DFT results

[r2SCAN+SOC] RuIrPd [P3m1], (112̄0) surface, film thickness 8.1 Å: WF = 4.67 eV
[HSE06] MgAg₃Ga₃ [R3̄], (101̄1) surface, film thickness 12.2 Å: WF = 4.11 eV